Computed values

Crystal	Space group	Case	Method	Result
DyFeC<sub>2</sub>	Amm2, #38	-	r2SCAN meta-GGA	formation energy -0.30 eV per atom
zeta′-Au<sub>5</sub>Sn(11-20) surface	-	terminated by 3 Au, with Au<sub>2</sub>Sn beneath and, on the other side, Au<sub>2</sub>Sn-terminated, with 3 Au beneath	r2SCAN meta-GGA	mean surface energy 0.63 J/m²; mean tensile surface stress averaged over directions 2.3 N/m
Zr5Sn3Si	P63/mcm	(0001) surface, ending in half a plane of Zr2Si over Zr3Sn3	r2SCAN meta-GGA	outer atoms move out from slab middle (Zr) -0.21 Å; outer atoms move out from slab middle (Si) -0.31 Å
MgPd<sub>2</sub>PtO<sub>6</sub>	Cmmm, #65	H<sub>i</sub>	HSE06 hybrid DFT	transition level above valence band (+1/0) 0.47 eV; transition level below conduction band (+1/0) 0.02 eV
PbSe2	C2/m	(111) surface, ending in Se over Se and Pb, from the bulk band edges	r²SCAN+rVV10	ionization energy 4.94 eV
Mn2RhS6	C2/m	-	r²SCAN+rVV10	layer net moment 5.78 μB per formula unit; layer thickness between outermost nuclei 2.76 Å; layer spacing in the crystal 5.54 Å; shortest contact between layers 3.43 Å
La<sub>4</sub>PdAu<sub>3</sub>(0 1 0) surface	Pmm2, #25	La<sub>2</sub>PdAu-terminated, with La<sub>2</sub>Au<sub>2</sub> beneath	r2SCAN meta-GGA	work function 2.96 eV
Nb<sub>3</sub>Au(2 1 1) surface	Pm-3n, #223	Nb-terminated, with NbAu beneath	r2SCAN meta-GGA	surface energy 2.25 J/m²